Q: What does RPBE on rescaled r2SCAN geometries give for the interstitial-interstitial H–O complex in ruthenium (Ru) (No. 194) (pair at 2.44 Å in a cell of 96 lattice sites, bridged by 2 host atoms, 6 Ru in the first shell of H, 4 in that of O) (remark: not checked against measurements)?
A: The binding energy (positive if they attract) is -0.105 eV.